Simulation summary

At the HSE06 hybrid DFT level, tetragonal Hf2MnIr2NiAl2 (P-4m2) (on the lattice of Ti2MnIr2NiAl2) shows a mean density of states in a window of roughly ±0.2 eV centred on E_F of 0.247 states/eV per atom. According to DFT (PBEsol), orthorhombic TiTaMo4 (Cmmm) has a mean density of states in a window of roughly ±0.2 eV centred on E_F of 0.574 states/eV per atom. According to LAK, tetragonal ordered LaAs0.8Sb0.2 (I4/mmm) has a mean density of states in a window of roughly ±0.2 eV centred on E_F of 0.044 states/eV per atom. According to optB88-vdW, trigonal Ni3CuIn2 (P3m1) has a mean density of states in a window of roughly ±0.2 eV centred on E_F of 0.871 states/eV per atom. At the HSE06 hybrid DFT level, cubic Sc2Rh6B (Fm-3m) shows a mean density of states in a window of roughly ±0.2 eV centred on E_F of 0.416 states/eV per atom. According to DFT-LDA, body-centered cubic vanadium metal has a mean density of states in a window of roughly ±0.2 eV centred on E_F of 1.687 states/eV per atom and an avg. Fermi velocity v_F of 4.234 10⁵ m/s. At the DFT (PBEsol) level, orthorhombic TiNbCo5Al (Pmm2) shows a mean density of states in a window of roughly ±0.2 eV centred on E_F of 0.819 states/eV per atom. At the DFT-LDA level, MgLaCu2Sb2 (P-3m1) shows a mean density of states in a window of roughly ±0.2 eV centred on E_F of 0.356 states/eV per atom. According to MS-PBEl, Au2SnSb (P4/mmm) (-0.8% uniaxial strain along [110]) has a mean density of states in a window of roughly ±0.2 eV centred on E_F of 0.428 states/eV per atom, an avg. Fermi velocity v_F of 11.89 10⁵ m/s, an E_strained − E_unstrained of 0.849 meV/atom and a uniaxial stress (tension positive) of -1.508 GPa. According to r2SCAN meta-GGA, monoclinic ZrW2HfC4 (C2/m) has a mean density of states in a window of roughly ±0.2 eV centred on E_F of 0.272 states/eV per atom. At the r2SCAN meta-GGA level, orthorhombic TiNbSi4 (F222) (-3.6% uniaxial strain along [010], other dimensions held) shows a mean density of states in a window of roughly ±0.2 eV centred on E_F of 0.239 states/eV per atom, an E_strained − E_unstrained of 21.14 meV/atom and a uniaxial stress (tension positive) of -13.60 GPa. At the DFT (PBEsol) level, TiWCSi (R3m) (+1.2% biaxial strain in the (0001) plane) shows a mean density of states in a window of roughly ±0.2 eV centred on E_F of 0.715 states/eV per atom, an avg. Fermi velocity v_F of 3.875 10⁵ m/s, an E_strained − E_unstrained of 2.382 meV/atom and a direction-averaged in-plane stress σ_ip (positive for tension) of 2.610 GPa. At the MS-B86bl level, cubic VNi (Pm-3m) shows a mean density of states in a window of roughly ±0.2 eV centred on E_F of 1.237 states/eV per atom, an avg. Fermi velocity v_F of 2.948 10⁵ m/s, a spin polarization P close to the Fermi level of 10.18 % and a maximum spin magnetic moment on a single atom of 1.514 Bohr magnetons. At the r2SCAN meta-GGA level, tetragonal UFeGa5 (P4/mmm) (+3% uniaxial strain along [110]) (remark: doubtful: the run may have ended in a false, metastable or unconverged electronic or spin state) shows a mean density of states in a window of roughly ±0.2 eV centred on E_F of 0.786 states/eV per atom, a spin polarization P close to the Fermi level of -18.22 % and a maximum spin magnetic moment on a single atom of 1.447 Bohr magnetons. At the DFT (PBEsol) level, Hf2Cr (C2/m) shows a mean density of states in a window of roughly ±0.2 eV centred on E_F of 0.849 states/eV per atom, a Hill shear modulus of 60.60 GPa, an aggregate Young's modulus Y (VRH) of 158.6 GPa, a Poisson's ratio ν_H in the Hill approximation of 0.308, a polycrystalline longitudinal sound velocity of 4.149 km/s and a polycrystalline shear wave velocity of 2.184 km/s. At the TM level, orthorhombic CrRh5 (Cmmm) shows a mean density of states in a window of roughly ±0.2 eV centred on E_F of 0.938 states/eV per atom, a spin polarization P close to the Fermi level of 23.22 % and a maximum spin magnetic moment on a single atom of 1.784 Bohr magnetons. According to r2SCAN-L, Ga3BN2As2 (Pm) has a mean density of states in a window of roughly ±0.2 eV centred on E_F of 0.018 states/eV per atom. According to DFT (PBEsol), orthorhombic Ti3Sb (Cmcm) has a mean density of states in a window of roughly ±0.2 eV centred on E_F of 1.141 states/eV per atom. At the r2SCAN+rVV10 level, orthorhombic FePd3Au (Cmcm) shows a mean density of states in a window of roughly ±0.2 eV centred on E_F of 0.481 states/eV per atom, a spin polarization P close to the Fermi level of -45.92 % and a maximum spin magnetic moment on a single atom of 3.561 Bohr magnetons. At the OFR2 level, monoclinic pentacopper silicide (Cu5Si) (C2/m) shows a mean density of states in a window of roughly ±0.2 eV centred on E_F of 0.291 states/eV per atom. According to r2SCAN meta-GGA, tetragonal Ti8Ir (I4/mmm) (at 8 GPa) has a mean density of states in a window of roughly ±0.2 eV centred on E_F of 1.574 states/eV per atom. At the DFT (PBEsol) level, trigonal La2Au6Al (P-3m1) (+1.6% uniaxial strain along [0001], other dimensions held) shows a mean density of states in a window of roughly ±0.2 eV centred on E_F of 0.456 states/eV per atom and a uniaxial stress (tension positive) of 2.228 GPa. According to HSE06 hybrid DFT, cubic BaCaScTiO6 (F-43m) has a mean density of states in a window of roughly ±0.2 eV centred on E_F of 0.442 states/eV per atom. At the r2SCAN meta-GGA level, tetragonal YbScRh2Te2 (P-4m2) (+1% biaxial strain in the (001) plane, other dimensions held) (remark: doubtful: two programs disagree under PBEsol) shows a mean density of states in a window of roughly ±0.2 eV centred on E_F of 0.547 states/eV per atom and an E_strained − E_unstrained of 2.906 meV/atom.